First-principles data

When the reaction RuCp2 → Ru(C5H5)* + C5H5* (opening one of the surface's Si-O bonds; RuCp2 = bis(cyclopentadienyl)ruthenium) on Si-CH3-terminated amorphous SiO2 (4.1 groups per nm²) (at a gas pressure of 10 Pa, in a 1.45 nm² simulation cell) is calculated with transition-state theory on rev-vdW-DF2//r2SCAN+rVV10 (remark: this method missed its lab check on sticking probabilities; may include the release of crowding strain; one patch of a glass that a learned potential made; the saddle may be that of another motion; the slab may have a lower form), the Arrhenius activation energy for reaction from the adsorbed state (250 °C) is 4.52 eV, the log10 k_fwd (k_fwd in s⁻¹, adsorbed reactant) at 250 °C is -31.0, the base-10 logarithm of the reverse rate coefficient in s⁻¹ at 250 °C is 9.9 and the log10(forward TOF / s⁻¹) at 250 °C, without the back reaction is -39.5.
When the reaction MoCl5 → MoCl4* + Cl* at a full inhibitor layer of benzaldehyde (bound by benzaldehyde → benzaldehyde*; 2.2 per nm²), less one molecule per cell, on clean (100)-oriented TiN surface (at a gas pressure of 10 Pa, in a 1.78 nm² simulation cell) is calculated with transition-state theory on r2SCAN+rVV10 (remark: not checked against measurements; an unconfirmed saddle; other bonds change too; the inhibitors move aside, over an unknown barrier; with estimated vibrations), the Arrhenius activation energy for reaction from the adsorbed state (400 °C) is 0.82 eV, the log10 A (s⁻¹), reaction from the adsorbed state, 400 °C is 13.2, the log10 k_fwd (k_fwd in s⁻¹, adsorbed reactant) at 400 °C is 7.1 and the log10(forward TOF / s⁻¹) at 400 °C, without the back reaction is 4.1.
We ran transition-state theory on optB88-vdW//r2SCAN+rVV10 on the reaction Ru(tmm)(CO)3 → Ru(tmm)(CO)2* + CO* (Ru(tmm)(CO)3 = tricarbonyl(trimethylenemethane)ruthenium) at a full inhibitor layer of diethyl sulfide (bound by Et2S → C4H9S* + ½ H2; 2.7 per nm²) on Cu(111) (clean surface) (at a gas pressure of 10 Pa, in a 1.48 nm² simulation cell) (remark: not checked against measurements; the inhibitors move aside, over an unknown barrier; the top may be a constrained point on the way into the layer; with estimated vibrations) and found that its Arrhenius activation energy for reaction from the adsorbed state (250 °C) is 1.58 eV, its log10 k_fwd (k_fwd in s⁻¹, adsorbed reactant) at 250 °C is -2.7, its base-10 logarithm of the reverse rate coefficient in s⁻¹ at 250 °C is 8.4 and its log10(forward TOF / s⁻¹) at 250 °C, without the back reaction is -12.3.
We ran transition-state theory on r2SCAN+rVV10 on the reaction Cl* + Hf(NEtMe)4 → NEtMe* + HfCl(NEtMe)3 (Hf(NEtMe)4 = tetrakis(ethylmethylamido)hafnium) on β-phase Si3N4 (0001) facet with areal densities [Cl] = 6.0 nm⁻² and [NH] = 6.0 nm⁻² (at a gas pressure of 10 Pa, in a 1.50 nm² simulation cell) (remark: this method missed its lab check on sticking probabilities) and found that its Arrhenius activation energy for reaction from the adsorbed state (250 °C) is 2.47 eV, its log10 A (s⁻¹), reaction from the adsorbed state, 250 °C is 8.3, its log10 k_fwd (k_fwd in s⁻¹, adsorbed reactant) at 250 °C is -15.5, its base-10 logarithm of the reverse rate coefficient in s⁻¹ at 250 °C is -21.6 and its log10 of the probability of reaction per gas-surface collision at 250 °C is -28.7.